Calculated properties

Within PBEsol, a 2D sheet of InSe is found to have an electron affinity χ of 4.4 eV.
A 2D sheet of Sb₂STe₂ (both in-plane lattice constants changed by +2.4%) was studied in PW91, where its electron affinity χ equals 4.6 eV.